PET-OMat-S (machine-learned potential) predicts that Nb$_3$ZrC$_3$ (R3m) (P = 4.5 GPa) has a mean atomic volume of 12.9 Å³ per atom. rVV10 predicts that PtZrSe$_2$Te$_2$ (P3m1) has a mean atomic volume of 26.6 Å³ per atom.